First-principles data

crystal; space group; functional; highest spin magnetic moment among all atomic sites [Bohr magnetons]; lab value
MnS; R-3m; PBE; 4.084; MnS (α, Fm-3m): ordered moment = 5 μB (for Mn, low temperature, neutron diffraction)